Computed values

Crystal  Symmetry  Theory  Result
monoclinic In₂ZrSe₃  #11  r2SCAN+rVV10  hole density of states mass 0.85 m_e; effective density of valence states at 300 K 2e+19 per cm³; distance to the next valence band 0.64 eV
monoclinic CdMn₂Cl₆  #12  r2SCAN+U+rVV10  hole density of states mass 5.5 m_e; effective density of valence states at 300 K 3.3e+20 per cm³; distance to the next valence band of its spin 0.00 eV
triclinic AsTeSe₂  #1  r2SCAN+rVV10  hole density of states mass 1.5 m_e; effective density of valence states at 300 K 4.6e+19 per cm³; distance to the next valence band 0.45 eV
Li2Mn(SO4)2·2H2O  P21/c  r2SCAN+U+rVV10  hole density of states mass 15 m_e; effective density of valence states at 300 K 1.5e+21 per cm³; distance to the next valence band of its spin 0.00 eV
NaNiCl4  P-1  r2SCAN+U+rVV10  hole density of states mass 3.8 m_e; effective density of valence states at 300 K 1.8e+20 per cm³; distance to the next valence band of its spin 0.09 eV
orthorhombic HfNBr  #59  r2SCAN+rVV10  hole density of states mass 1.3 m_e; effective density of valence states at 300 K 3.8e+19 per cm³; distance to the next valence band 0.64 eV
triclinic As₂OS₂  #2  r2SCAN+rVV10  hole density of states mass 1.9 m_e; effective density of valence states at 300 K 6.7e+19 per cm³; distance to the next valence band 0.22 eV
monoclinic PdAuF₆  #14  r²SCAN  hole density of states mass 3.5 m_e; effective density of valence states at 300 K 1.7e+20 per cm³; distance to the next valence band of its spin 0.24 eV
monoclinic CaZn(TeO₃)₂  #15  r2SCAN+rVV10  hole density of states mass 7.4 m_e; effective density of valence states at 300 K 5.1e+20 per cm³; distance to the next valence band 0.02 eV
monoclinic PbGe₂Br₆  #12  r2SCAN+rVV10  hole density of states mass 3.7 m_e; effective density of valence states at 300 K 1.8e+20 per cm³; distance to the next valence band 0.01 eV
monoclinic KB₅O₇(OH)₂·H₂O  #14  r2SCAN+rVV10  hole density of states mass 11 m_e; effective density of valence states at 300 K 8.8e+20 per cm³; distance to the next valence band 0.00 eV
triclinic Bi₂HgF₁₂  #2  r2SCAN+rVV10  hole density of states mass 15 m_e; effective density of valence states at 300 K 1.4e+21 per cm³; distance to the next valence band 0.09 eV
BaSn2Cl6  C2/m  r2SCAN+rVV10  hole density of states mass 3.7 m_e; effective density of valence states at 300 K 1.8e+20 per cm³; distance to the next valence band 0.03 eV
monoclinic GeH₂At₂  #12  r2SCAN+rVV10  hole density of states mass 7.6 m_e; effective density of valence states at 300 K 5.3e+20 per cm³; distance to the next valence band 0.62 eV
monoclinic PdSeO₃  #12  r2SCAN+rVV10  hole density of states mass 4.7 m_e; effective density of valence states at 300 K 2.6e+20 per cm³; distance to the next valence band 0.50 eV
Cs2LiAlP2  Ibam  r2SCAN+rVV10  hole density of states mass 5.0 m_e; effective density of valence states at 300 K 2.8e+20 per cm³; distance to the next valence band 0.33 eV
triclinic TlTcCl₄  #2  r2SCAN+rVV10  hole density of states mass 4.0 m_e; effective density of valence states at 300 K 2e+20 per cm³; distance to the next valence band of its spin 0.05 eV
monoclinic IrBr₃  #12  r2SCAN+rVV10  hole density of states mass 1.8 m_e; effective density of valence states at 300 K 6.2e+19 per cm³; distance to the next valence band 0.14 eV
orthorhombic CH₅NTeZn  #61  r2SCAN+rVV10  hole density of states mass 3.3 m_e; effective density of valence states at 300 K 1.5e+20 per cm³; distance to the next valence band 0.00 eV
monoclinic ZnIn₂SeS₃  #10  r2SCAN+rVV10  hole density of states mass 1.2 m_e; effective density of valence states at 300 K 3.5e+19 per cm³; distance to the next valence band 0.01 eV
monoclinic MgH₂Cl₂  #12  r2SCAN+rVV10  hole density of states mass 13 m_e; effective density of valence states at 300 K 1.2e+21 per cm³; distance to the next valence band 0.00 eV
monoclinic CH₃O₃PSn  #14  r2SCAN+rVV10  hole density of states mass 6.5 m_e; effective density of valence states at 300 K 4.2e+20 per cm³; distance to the next valence band 0.00 eV
YPS4  P-1  r2SCAN+rVV10  hole density of states mass 2.9 m_e; effective density of valence states at 300 K 1.2e+20 per cm³; distance to the next valence band 0.05 eV
monoclinic AgAuBr₂Cl₂  #15  r2SCAN+rVV10  hole density of states mass 6.9 m_e; effective density of valence states at 300 K 4.6e+20 per cm³; distance to the next valence band 0.05 eV
AgZn2Cl5  Cmcm  r2SCAN+rVV10  hole density of states mass 17 m_e; effective density of valence states at 300 K 1.8e+21 per cm³; distance to the next valence band 0.00 eV
Pd(O2)F2  P-1  r2SCAN+rVV10  hole density of states mass 8.2 m_e; effective density of valence states at 300 K 5.9e+20 per cm³; distance to the next valence band 0.15 eV
monoclinic K₂ThBr₈  #12  r2SCAN+rVV10  hole density of states mass 3.0 m_e; effective density of valence states at 300 K 1.3e+20 per cm³; distance to the next valence band 0.44 eV
TlYHgS3  Cmcm  r2SCAN+rVV10  hole density of states mass 1.5 m_e; effective density of valence states at 300 K 4.4e+19 per cm³; distance to the next valence band 0.31 eV
triclinic SrBi₅O₉  #1  r2SCAN+rVV10  hole density of states mass 5.8 m_e; effective density of valence states at 300 K 3.5e+20 per cm³; distance to the next valence band of its spin 0.02 eV
orthorhombic InSI  #59  r2SCAN+rVV10  hole density of states mass 1.1 m_e; effective density of valence states at 300 K 3e+19 per cm³; distance to the next valence band 0.14 eV
monoclinic NbTeSeI₂  #12  r2SCAN+rVV10  hole density of states mass 2.5 m_e; effective density of valence states at 300 K 9.8e+19 per cm³; distance to the next valence band 0.47 eV
monoclinic LaPuNI₂Br  #12  r2SCAN+rVV10  hole density of states mass 14 m_e; effective density of valence states at 300 K 1.3e+21 per cm³; distance to the next valence band of its spin 0.00 eV